{"compound": "TiTa2NbC4", "space_group": "P4mm", "system": "(110) surface, 11.0 Å film", "method": "r²SCAN", "density of electronic states g(E) within roughly 0.2 eV on either side of the Fermi level [states/eV per atom]": 0.351}